Task: estimate the r2SCAN meta-GGA result for a (10-10)-oriented film of AuSnY (≈8-Å-thick layer).
Answer: mean density of states in a window of roughly ±0.2 eV centred on EF 0.437 states/eV per atom

Task: estimate the rev-vdW-DF2 result for a 2D slab of monoclinic HfS8Sn2Ta (P2/m) (number of layers: 2).
Answer: mean density of states in a window of roughly ±0.2 eV centred on EF 0.148 states/eV per atom

Q: What does DFT (PBE) give for a (0 1 0)-oriented surface of monoclinic GeIrPtSi (P2_1/m) (3.7 Å thick film)?
A: The mean density of states in a window of roughly ±0.2 eV centred on EF is 0.482 states/eV per atom.

Q: What does DFT (PBE) give for Fe (Fm-3m)?
A: The mean density of states in a window of roughly ±0.2 eV centred on EF is 1.479 states/eV per atom, the Fermi-surface average of vF is 3.735 10⁵ m/s and the spin polarization P close to the Fermi level is 15.48 %.

Q: What does r2SCAN meta-GGA give for a (1 1 0)-oriented surface of tetragonal C4Nb2TaTi (P4mm) (8.8 Å thick film)?
A: The mean density of states in a window of roughly ±0.2 eV centred on EF is 0.277 states/eV per atom.

Task: estimate the DFT (PBEsol) result for the (11-20) surface of PbSi7 (R3m) (9.9 Å film).
Answer: mean density of states in a window of roughly ±0.2 eV centred on EF 0.272 states/eV per atom

Task: estimate the r2SCAN+D3(BJ) result for a sheet of 1T-TaS2 (P-3m1) (5 layers).
Answer: mean density of states in a window of roughly ±0.2 eV centred on EF 0.515 states/eV per atom

Task: estimate the DFT (PBEsol) result for a (100)-oriented film of O4TaW (approximately 10 Å in thickness, {110}-oriented in the parent tetragonal frame, sulfur in place of the outermost oxygen).
Answer: mean density of states in a window of roughly ±0.2 eV centred on EF 0.463 states/eV per atom

Task: estimate the DFT-LDA result for a (11-20)-oriented surface of trigonal CoFeNi (P3m1) (4.9 Å thick film).
Answer: mean density of states in a window of roughly ±0.2 eV centred on EF 1.315 states/eV per atom, spin polarization P close to the Fermi level -67.40 % and maximum site-projected spin moment 2.962 μB

Q: What does r2SCAN meta-GGA give for a (11-20)-oriented surface of CNb2S MAX phase (P6_3/mmc) (6.5 Å thick film)?
A: The mean density of states in a window of roughly ±0.2 eV centred on EF is 0.738 states/eV per atom.

Task: estimate the r2SCAN meta-GGA result for orthorhombic NbSi6Ta2 (C222).
Answer: mean density of states in a window of roughly ±0.2 eV centred on EF 0.334 states/eV per atom

Task: estimate the DFT-LDA result for β-brass (CuZn) (Pm-3m).
Answer: mean density of states in a window of roughly ±0.2 eV centred on EF 0.248 states/eV per atom and Fermi-surface average of vF 13.00 10⁵ m/s

Task: estimate the DFT (PBEsol) result for LuIn3 (Pm-3m).
Answer: mean density of states in a window of roughly ±0.2 eV centred on EF 0.421 states/eV per atom

Task: estimate the r2SCAN meta-GGA result for a (100)-oriented film of Ni5Pd (slab thickness ca. 8 Å, Miller indices {110} in the underlying cubic lattice, Mn substitution at the outermost Ni positions).
Answer: mean density of states in a window of roughly ±0.2 eV centred on EF 0.688 states/eV per atom, spin polarization P close to the Fermi level -50.14 % and maximum site-projected spin moment 3.908 μB

Q: What does DFT (PBE) give for a (001)-oriented film of AlPt (approximately 10 Å thick, with Co on the outermost Al sites)?
A: The mean density of states in a window of roughly ±0.2 eV centred on EF is 0.614 states/eV per atom, the spin polarization P close to the Fermi level is -40.41 % and the maximum site-projected spin moment is 1.968 μB.

Q: What does DFT (PBEsol) give for monoclinic AlB2InSb4 (Cm)?
A: The mean density of states in a window of roughly ±0.2 eV centred on EF is 0.135 states/eV per atom.